Computed values

compound & space group & case & theory & remark & result \\
\hline
Si & Fd$\bar{3}$m & As_Si at the (111) extrinsic stacking fault, charge 0, with its carrier, as in a heavily doped crystal, relative to its site in the bulk & HSE06 on r2SCAN geometries (VASP) & not checked against measurements; the cell has little or no gap & site energy at 1.2 Å from the fault center (cubic stacking) 0.004 eV; site energy at 2.0 Å from the fault center (hexagonal stacking) 0.000 eV; site energy at 5.1 Å from the fault center (cubic stacking) -0.013 eV \\
SiC & P63mc & interstitial Na at the stacking fault (4,1) on (0001), 4H polytype, Zhdanov numbers counted towards the Si face, charge +1, relative to its lowest site in the bulk on the polar fault's lower-energy side & r2SCAN (VASP) & not checked against measurements; uncertain by about 0.005 eV from the potential step across the fault & E$_{site}$ (0.9 Å from the fault midplane toward the anion face, neighbors: 4 C) 1.469 eV; relative defect energy ΔE at a site with 4 silicon and 6 carbon neighbours, 0.9 Å from the fault mid-plane on the cation-face side 1.894 eV; relative defect energy ΔE at a site neighbouring 4 C, 1.6 Å from the fault mid-plane on the cation-face side 1.514 eV; defect site energy at a distance of 1.6 Å from the central plane of the fault in the anion-face direction (coordination: 4 Si, 6 C) 1.850 eV; E$_{site}$ (3.5 Å from the fault midplane toward the anion face, neighbors: 4 C) 1.417 eV; relative defect energy ΔE at a site with 3 carbon and 3 silicon neighbours, 3.7 Å from the fault mid-plane on the cation-face side 0.115 eV \\
Ge & Fd$\bar{3}$m & interstitial helium at a coherent (111) twin boundary, charge 0, relative to its lowest site in the bulk & HSE06 on r2SCAN geometries (VASP) & not checked against measurements & site energy at 0.0 Å from the fault center with 6 Ge neighbors -0.274 eV \\
GaAs & F-43m & As on Ga's site at the extrinsic stacking fault on (111), charge 0, relative to its site in the bulk & HSE06 on r2SCAN geometries (VASP) & not checked against measurements & site energy at 1.2 Å from the fault center toward the anion face (cubic stacking) -0.111 eV; relative energy of the site with local hexagonal stacking 2.0 Å from the fault midplane on the cation-face side -0.057 eV; segregation energy in a cubic-stacked layer 5.3 Å from the fault centre towards the cation face -0.108 eV \\
GaP & F$\bar{4}$3m & Ca_Ga at the (110) APB, after sliding sideways from the ideal structure, charge -1, relative to its site in the bulk & PBEsol on rescaled r2SCAN geometries (VASP) & not checked against measurements; the reference site may not be converged & relative energy of the site adjacent to 3 P and 1 Ga atoms at a distance of 0.9 Å from the middle of the fault 0.074 eV; site energy at 2.9 Å from the fault center with 4 P neighbors -0.344 eV \\